First-principles data

crystal	symmetry	system	method	remark	quadrupole coupling eQVzz/h of ²⁷Al [MHz]	net spin on the atom (in its Voronoi cell) [electrons]
α-Al2O3	R-3c	Ge on Al's site, charge -2, spin 1/2, about C3 symmetry, nucleus: Al with 6 O at 1.84 to 2.00 Å, 4.52 Å from the atom with the most spin, mean of 3 alike	PBEsol on HSE06 geometries	this charge is never the stable one	2.34	0.003
wurtzite AlN	P63mc	O on N's site next to a vacancy of N, charge +1, spin 1/2, about Cs symmetry, nucleus: Al with 3 N at 1.85 to 1.86 Å and 1 O at 1.90 Å, 3.19 Å from the atom with the most spin	PBEsol on HSE06 geometries	-	13.6	0.007